PBEsol ΔSCF on r2SCAN+rVV10 geometries predicts that a surface Mo atom (bonded to 10 Mo, and to C of the adsorbate; level with the adsorbate-free surface's top heavy atom) beside intact adsorbed Ru(EtCp)2 on adsorbate-free Mo(110) (θ = 0.89 nm⁻²) (remark: its lab check passed, but had no case like this; partly dissociated, with a bond stretched by over 18%) has a core-level Mo 3d5/2 binding energy (from the Fermi level, calibrated to one measured line) of 227.69 eV and a core-level Mo 3d5/2 binding-energy shift (relative to the substrate's own line) of -0.20 eV.